DFT results

Task: estimate the r2SCAN meta-GGA result for the 78 O atoms in amorphous Ga-Zn mixed oxide with a molar Ga-to-Zn ratio of 1:5 (no defects, quench #5) (remark: not checked against measurements; a learned potential made the glass).
Answer: SD over atoms of the O 1s chemical shift (initial state) 0.33 eV, minimum initial-state O 1s binding energy shift relative to the mean -0.92 eV and maximum initial-state O 1s binding-energy shift relative to the mean over these atoms 0.86 eV